Simulation summary

Formula, Symmetry, System, experiment, Theory, Result
TiSi4C5, "P3m1, #156", -, -, PBEsol, hole conductivity effective mass (directional harmonic mean) 0.748 m₀
KLiNb2O6, R3, -, -, HSE06@PBE, calculated bandgap energy 4.5 eV
ZrSiCSn, "Pmm2, #25", -, -, PET-OMat-S (machine-learned potential), softest optical mode frequency at q = 0 (negative if unstable) -51.16 cm^-1
MgCdZn2O4, Amm2, +1.5% uniaxial strain along [010], -, GW (G0W0 from PBE), calculated bandgap energy 1.6 eV
Mg2Cd2SSeTe2, Pmm2, "+1% biaxial strain in the (001) plane, other dimensions held", -, PET-OMat-S (machine-learned potential), strain energy 1.666 meV atom⁻¹; ⟨σ∥⟩ (tension positive) 0.854 GPa
nickel ditelluride, "P-3m1, #164", in the unit cell of PtTe2, -, rev-vdW-DF2, density of states within about 0.2 eV of the Fermi energy 0.564 states/eV per atom; Fermi-surface average of vF 5.031 10⁵ m/s; unscreened plasma frequency along c 4.163 eV; ρ0λ averaged over transport directions 15.13 10⁻¹⁶ Ω m²; basal-plane ρλ 14.27 10⁻¹⁶ Ω m²; c-axis resistivity scaling figure of merit (ρ0λ) 17.18 10⁻¹⁶ Ω m²
NaTiNBr, R3m, +1.5% biaxial strain in the (0001) plane, -, MACE-MPA-0 (machine-learned potential), atomic volume 17 Å³ per atom
Ba2SiN2Cl2, C2/m, -, -, r2SCAN+rVV10, calculated lowest direct bandgap 3.432 eV
Pb2SnTiO6, Fm-3m, at 3 GPa, -, PBEsol, calculated bandgap energy 2.6 eV
SnVGe2, "Pmm2, #25", -, -, PBE, density of states within about 0.2 eV of the Fermi energy 0.646 states/eV per atom
zinc-blende magnesium monosulfide, -, -, -, PET-OMat-S+D3(BJ) (machine-learned potential), G_Hill 18.37 GPa; Young's modulus E in the Hill approximation 50.00 GPa; C11 73.03 GPa; C12 53.11 GPa; C44 27.66 GPa; VRH Poisson's ratio 0.360
CuPt-ordered InGaSb2, R3m, -, "Ga0.5In0.5Sb (alloy, F-43m): band gap 0.34 eV", r2SCAN+D3(BJ), calculated bandgap energy 0.0 eV